NiPdSi (P-62m), (21-31) surface, no spin | r²SCAN | surface energy γ 1.8 J m⁻²
BiGa7Se20 (Cm), (010) surface | r2SCAN+rVV10 | surface energy γ 0.4 J m⁻²
MgNi2Sb (Fm-3m, cubic), (221) face, spin-restricted | r2SCAN+rVV10 (remark: perhaps lowered by a distortion) | surface energy γ 1.1 J m⁻²
Ti6AuSb (Pm-3), (201) surface | r²SCAN | surface energy γ 1.9 J m⁻²
NaPt4Ga2 (P42/mnm), (310) surface | r²SCAN | surface energy γ 1.4 J m⁻²
In2TeSe2 (I4_1md, tetragonal), (101) face | r²SCAN | surface energy γ 0.4 J m⁻²
Ba2HfTiO6 (Fm-3m, cubic), (210) face | r²SCAN | surface energy γ 1.3 J m⁻²
trigonal V6C5, (2-1-14) face | r²SCAN | surface energy γ 2.0 J m⁻²
Cu16Hg8AuSi7Te24S8 (P1, triclinic), (101) face | r2SCAN+rVV10 | surface energy γ 0.5 J m⁻²
YPt2Al (P63/mmc), (10-16) surface | r²SCAN | surface energy γ 1.5 J m⁻²
LuFe4Ge2 (Pnnm, orthorhombic), (130) face | r²SCAN | surface energy γ 1.8 J m⁻²
PdGeS (Pca2_1, orthorhombic), (010) face | r²SCAN | surface energy γ 0.6 J m⁻²